First-principles data

formula  space group  system  functional  remark  result
rock-salt LaSb  Fm-3m  (100) surface  DFT-PBEsol  -  surface energy γ 0.58 J m-2
monazite-type neodymium(III) arsenate  -  -  DFT-r2SCAN  -  ε∞ (r2SCAN) 3.57
NbSn  Cmcm  -  DFT-r2SCAN  -  mass per unit volume 8.65 g/cm³; cohesive energy (E_coh) 4.71 eV atom⁻¹; DOS at the Fermi level 0.709 per eV per atom
InGa2Te3  C2/m  -  G0W0@r²SCAN  -  bandgap calculated with G0W0 1.82 eV
Be₂CeNPt₂  I4/mmm  -  DFT-r2SCAN  the magnetic order is undecided  largest atom-resolved magnetic moment 0.97 Bohr magnetons; μ_0M_s 0.15 T; abs(P(EF)) 16 %; ferromagnetic stabilization energy relative to the lowest competing magnetic order 0.0 meV per magnetic atom
spinel tricobalt tetrasulfide  -  -  DFT-r2SCAN  -  largest atom-resolved magnetic moment 2.00 Bohr magnetons; μ_0M_s 0.00 T; ferromagnetic stabilization energy relative to the lowest competing magnetic order -127.8 meV per magnetic atom
CoCu3Ga6  P3m1  -  DFT-r2SCAN  -  shear elastic modulus 58 GPa; elastic modulus 148 GPa
GaGe₂Sb  I4̄2d  -  r²SCAN+rVV10  -  mass per unit volume 5.44 g/cm³; energy relative to competing phases 111 meV/atom; cohesive energy (E_coh) 3.48 eV atom⁻¹
CaN₂Zn₂  P3̄m1  -  DFT-r2SCAN  -  shear elastic modulus 90 GPa; elastic modulus 221 GPa
TcV₈  R3̄  -  DFT-r2SCAN  -  shear elastic modulus 49 GPa; elastic modulus 136 GPa
C₁₆Nb₇ScZr₈  P1̄  -  DFT-PBEsol  -  shear elastic modulus 195 GPa; elastic modulus 471 GPa
AgGaMgTe₃  C222₁  -  G0W0@r²SCAN  -  bandgap calculated with G0W0 2.00 eV
BiTl₄  R3̄m  -  DFT-r2SCAN  -  magnetic moment per atom 0.00 μB/atom
Al₄As₃Sb  P4̄3m  -  HSEsol  -  mean atomic volume 24.0 Å3/atom
HfO₄Sn  Cmmm  -  G0W0 with spin-orbit coupling  -  calculated E_gap 4.66 eV
CoFe₂Sn₃  Cmmm  (010) surface plane  DFT-r2SCAN  -  surface energy γ 0.97 J m-2
Pt5P2  C2/c  -  DFT-r2SCAN  -  ΔHf -0.44 eV atom⁻¹
LuO₃₂Sr₂₃Zr₄  Cmmm  -  DFT-r2SCAN  -  magnetic moment per atom 0.00 μB/atom
tetragonal cadmium diphosphide  -  Li_{Cd} defect  a hydrogen-like model (on r²SCAN's band mass)  a hydrogen-like estimate  acceptor level above the VBM 0.10 eV; ionisation energy of the defect's deepest level with respect to the closer band edge 0.10 eV
Cd₄S₅Zn  R3m  P_{S} defect  r²SCAN, against HSE06's band edges  -  donor depth below Ec 1.36 eV; ionisation energy of the defect's deepest level with respect to the closer band edge 0.84 eV; acceptor level above the VBM 0.84 eV; classical carrier capture barrier ΔEb 0.60 eV; acceptor-related emission peak energy 0.97 eV
Cu3AsTe4  I-42m  neutral Cu vacancy  DFT-r2SCAN  -  vacancy-induced change in total magnetic moment 0.00 Bohr magnetons
Y3Rh7As4  C2/m  -  DFT-r2SCAN  -  magnetic moment per atom 0.00 μB/atom
KNdO₂  R3̄m  -  DFT-r2SCAN  -  depth of the hole polaron level 1.98 eV; EST(h⁺) 0.549 eV
NaO₂Sm  R3̄m  -  DFT-r2SCAN  -  mass per unit volume 5.78 g/cm³; energy relative to competing phases 31 meV/atom
Nb₆PdRu  Pm3̄  (100) surface plane  DFT-r2SCAN  on the Nb2Pd side of (100), next to Nb  activation barrier Ea for H₂O(ads) dissociation calculated with the r2SCAN functional 0.28 eV; final-state energy for H₂O dissociation onto adjacent sites (r2SCAN) -2.55 eV; transition-state energy ETS for dissociative adsorption of H₂O (r²SCAN) -0.681 eV
Cl₆Pb₂Sr  Pnma  -  DFT-r2SCAN  -  stabilization energy due to electron self-trapping 0.88 eV; electron polaron level depth (E_CBM − ε_pol) 2.55 eV; small electron polaron binding energy on a metal or metalloid site 0.88 eV
Al₆Fe₅  I4/mmm  -  BEEF-vdW  -  ΔHf -0.30 eV atom⁻¹
CdHg₂SSe₂  Cmc2₁  -  HSE06+D3  -  magnetic moment per atom 0.00 μB/atom
Mn₂O₅V  Pnma  -  r²SCAN+U  -  shear elastic modulus 48 GPa; elastic modulus 126 GPa
MoTiZr  Imma  -  DFT-r2SCAN  -  mass per unit volume 7.04 g/cm³; energy relative to competing phases 22 meV/atom; cohesive energy (E_coh) 5.40 eV atom⁻¹; DOS at the Fermi level 1.14 per eV per atom
BeFe₂Si  Fm3̄m  spin-unpolarized  DFT-r2SCAN  -  calculated E_gap 0.00 eV
IrTiZr  Pnma  -  DFT-r2SCAN  -  mean atomic volume 18.4 Å3/atom